First-principles data

When orthorhombic Li2TlCl3 (lithium thallium chloride) (space group No. 71) is calculated with HISS, the theoretical band gap is 5.03 eV.
When the (010) surface of Sr2GdO4 (space group Pbam) (5.0 Å film) is calculated with HSE, the net moment is 0.86 μB/atom.
When hexagonal intermetallic AuInBi (space group No. 186) is calculated with SevenNet-0 (machine-learned potential) (remark: doubtful: it relaxed to a cell whose proportions differ from the given one's by over 8%), the energy of formation is -0.09 eV/atom.
We ran PBEsol+DMFT on a (0001) thin film of intermetallic VSn2 (thickness ≈ 7 Å) and found that its largest lasting moment of a d shell in the paramagnet is 2.934 μB and its largest instantaneous moment of a d shell is 3.268 μB.
We ran GGA-PBEsol on Pt substituting for Cu in Ag5Cu (space group P-3m1) (1 in 4) and found that its substitution energy is -0.41 eV.
When a neutral Zr-on-In antisite in Zr4InSiC2 (space group P-6m2) (32-atom cell, from the pure elements) is calculated with PET-OMat-S (machine-learned potential), the defect formation energy is 1.12 eV.
When a neutral Ba vacancy (site 1 of 2) in Ba3InSb2O9 (space group P-3m1) (45-atom cell, from the pure elements) is calculated with HSE (remark: doubtful: it includes the strain energy of another functional's geometry), the defect formation energy is 4.53 eV.
We ran PET-OMat-S (machine-learned potential) on the (010) surface plane of orthorhombic La3Mn2N5 (lanthanum manganese nitride) (space group No. 71) (7.5 Å thin film) (remark: not the ground state) and found that its surface energy is 1.13 J/m2.
When a (100)-oriented orthorhombic intermetallic RhCo5Ni2 surface (space group No. 59) (6.0 Å thin film) is calculated with GGA-PBEsol, the density of states within about 0.2 eV of the Fermi level is 0.979 states/eV per atom, the spin polarisation near the Fermi level is -61.04 % and the largest spin moment on one atom is 1.898 μB.
When tetragonal intermetallic Pt8In (space group No. 139) is calculated with r2SCAN+SOC (remark: doubtful: it includes the strain energy of another functional's geometry), the energy of formation is -0.17 eV/atom.
We ran r²SCAN on bismuth substituting for silicon in tetragonal Sc2Rh5B2Si (space group No. 127) (1 out of 4) and found that its density of states within about 0.4 eV of the Fermi level is 0.249 states/eV per atom.
We ran HSE06+D3(BJ) on a neutral Se vacancy in WMo3S6Se2 (space group Imm2) (24-atom cell) and found that its theoretical widest gap near the Fermi level is 0.903 eV and its theoretical gap between filled and empty levels is 0.903 eV.
When the (110) surface plane of tetragonal InAu2Sb (indium gold antimonide) (space group No. 123) (5.6 Å thin film) is calculated with r2SCAN+SOC, the work function is 4.41 eV.
When Pb substituting for Sb in SbAs3Te6 (space group P21/m) (1 in 4) is calculated with MACE-MPA-0+D3(BJ) (machine-learned potential), the substitution energy is -0.34 eV.
We ran MACE-MPA-0 (machine-learned potential) on cubic HfZr3N (hafnium zirconium nitride) (space group No. 221) and found that its shear modulus (Hill average) is 60.32 GPa, its Young's modulus (Hill average) is 157.3 GPa, its elastic constant C11 is 191.8 GPa, its elastic constant C12 is 104.4 GPa, its elastic constant C44 is 74.84 GPa and its Poisson's ratio (Hill average) is 0.304.
We ran PET-OMAD-S+D3(BJ) (machine-learned potential) on monoclinic ordered CuGaSe1.5Te0.5 (space group No. 5) and found that its shear modulus (Hill average) is 26.26 GPa, its Young's modulus (Hill average) is 69.99 GPa and its Poisson's ratio (Hill average) is 0.333.
When tetragonal intermetallic HfTiAuCu (space group No. 99) is calculated with GGA-PBEsol, the volume is 16.4 Å³/atom.
When indium substituting for zinc in a sheet of SnZnS2 (tin zinc sulfide) (1 out of 8) is calculated with GAM (remark: doubtful), the electron affinity is 4.57 eV.
We ran r²SCAN on the (101) surface of AgAl4 (space group I4/mmm) (11.4 Å film) and found that its surface energy is 1.02 J/m2.
When monoclinic Ba3Ga2GeSi (space group No. 15) is calculated with GGA-PBEsol, the energy of formation is -0.53 eV/atom.
When the (001) surface plane of tetragonal Li2SnF6 (lithium tin fluoride) (space group No. 136) (4.6 Å thin film) is calculated with HSE, the electron affinity is 2.35 eV.
When a neutral vanadium-site vacancy in orthorhombic BaAg2VS4 (barium silver vanadium sulfide) (space group No. 23) (32-atom supercell) is calculated with GGA-PBEsol, the density of states within about 0.4 eV of the Fermi level is 0.398 states/eV per atom, the net spin moment of the cell is 0.020 μB and the largest spin moment on one atom is 0.263 μB.
We ran r²SCAN on a neutral lanthanum-site vacancy (next to 2 P, 1 Rh and 3 S) in monoclinic La6RhP2S3 (space group No. 12) (36-atom cell, chemical potentials of the pure elements) and found that its defect formation energy is 3.76 eV.
We ran rVV10 on selenium substituting for nitrogen in trigonal Yb2CN2O2 (space group No. 164) (1 out of 8) and found that its density of states within about 0.4 eV of the Fermi level is 0.316 states/eV per atom.
When neutral palladium on the nickel site in triclinic intermetallic Pd13Ni2 (space group No. 2) (30-atom supercell) is calculated with r²SCAN, the density of states within about 0.4 eV of the Fermi level is 1.175 states/eV per atom, the spin polarisation near the Fermi level is -37.81 %, the net spin moment of the cell is 13.18 μB and the largest spin moment on one atom is 1.262 μB.
We ran BLYP on the (001) surface plane of orthorhombic Rh2B (rhodium boride) (space group No. 58) (9.4 Å thin film) (remark: doubtful: it includes the strain energy of another functional's geometry) and found that its surface energy is 1.81 J/m2.
We ran LDA on the (100) surface plane of tetragonal Sr2IrNiO6 (strontium iridium nickel oxide) (space group No. 87) (8.2 Å thin film) (remark: doubtful) and found that its work function is 5.28 eV.
When indium substituting for aluminum (next to 9 Al and 3 Ga) in rhombohedral intermetallic Ag3Ga2Al6 (space group No. 166) (1 out of 24) is calculated with BEEF-vdW (remark: doubtful), the density of states within about 0.4 eV of the Fermi level is 0.330 states/eV per atom.
We ran r²SCAN on neutral tungsten on the niobium site in rhombohedral TaNbW2C3 (tantalum niobium tungsten carbide) (space group No. 160) (28-atom supercell) and found that its mean outward shift of the defect site's first shell of neighbours is -0.021 Å and its largest shift of a host atom is 0.042 Å.
When a neutral aluminum-site vacancy (site 1 of 6) in orthorhombic GaAl6P3As4 (space group No. 44) (28-atom cell, chemical potentials of the pure elements) is calculated with MS1 (remark: doubtful: it includes the strain energy of another functional's geometry), the defect formation energy is 4.50 eV.
We ran GGA-PBEsol on orthorhombic SrAuP (strontium gold phosphide) (space group No. 71) (remark: without LO-TO splitting) and found that its top optical phonon is 348 cm-1.
When η-AuSn4 (space group Ccce) is calculated with LDA (VWN), the theoretical band gap is 0.00 eV.